Computed values

* the gas-phase ion-pair formation e⁻ + SnClI → SnI⁺ + Cl⁻ + e⁻: ωB97M-V//ωB97X-D3(BJ) (remark: not checked against measurements) thermodynamic threshold energy at 0 K 7.25 eV
* Ag_6 on clean α-Al₂O₃(0001), energetically best mounded or standing shape: r2SCAN+rVV10 r_min(Ag-Ag) within the cluster 2.65 angstrom, nearest-neighbour distance to surface O 2.28 angstrom, overall charge state of the cluster from Bader charge analysis 0.04 e, cluster-projected net spin moment, Hirshfeld scheme 0.0 μ_B, cluster adhesion energy referenced to the unrelaxed gas-phase cluster in its supported shape (positive means bound) 4.34 eV
* Si(111), with one H on each top Si atom, then modified (added H: 1.7 per nm²), recoil ejection of SiH from the surface, COM kick to SiH along the outward normal, 3 Si-Si bonds to slab, group's Si at depth 1.50 Å from topmost atom, A_cell = 1.15 nm², T = 0 K: r2SCAN (remark: this method missed its lab check on differences between elements' cohesive energies) neutral SiH removal energy at frozen geometry 7.24 eV
* substitutional Al on the Ti site 4.5 Å below the Si-terminated C49-TiSi₂(021) surface, axes a < c < b: rev-vdW-DF2 (remark: this method missed its lab check on pure metals; the real surface would probably be partly covered by its own adatoms; metastable, as a structure with a displaced host atom lies lower) energy to replace one titanium atom with aluminum using the elemental solids as reservoirs 3.41 eV